Simulation summary

Formula, Symmetry, Method, Remark, Ratio of bulk modulus to shear modulus, Longitudinal sound velocity [km/s], Shear sound velocity [km/s], Mean sound speed [km/s], Characteristic Debye temperature Θ [K], Minimum lattice thermal conductivity [W m-1 K-1]
Ca₂MgPd₂ intermetallic, No. 15, DFT (r2SCAN), "metallic, and in good metals electrons carry most of the heat", 2.38, 4.34, 2.25, 2.52, 265, 0.61
Sc3PdPt2, P-3m1, DFT (r2SCAN), "metallic, and in good metals electrons carry most of the heat", 3.27, 4.48, 2.09, 2.35, 268, 0.71
NaAt, No. 225, r2SCAN+rVV10, -, 1.78, 2.35, 1.33, 1.48, 134, 0.26
Y₃ScSi₂ (yttrium scandium silicide), No. 71, DFT (r2SCAN), "metallic, and in good metals electrons carry most of the heat", 1.43, 5.75, 3.46, 3.83, 394, 0.84
Ti2Pt3Zn2, R-3m, DFT (r2SCAN), "metallic, and in good metals electrons carry most of the heat", 5.47, 4.09, 1.57, 1.78, 210, 0.63
BaCaBi intermetallic, No. 139, r2SCAN+rVV10, "metallic, and in good metals electrons carry most of the heat", 1.40, 3.26, 1.97, 2.18, 191, 0.35
Ta₂Pd₃ intermetallic, No. 139, DFT (r2SCAN), "metallic, and in good metals electrons carry most of the heat", 2.83, 4.61, 2.26, 2.54, 301, 0.80
Pd9SnSb2, P4/mmm, DFT (r2SCAN), "metallic, and in good metals electrons carry most of the heat", 3.34, 4.46, 2.07, 2.33, 274, 0.75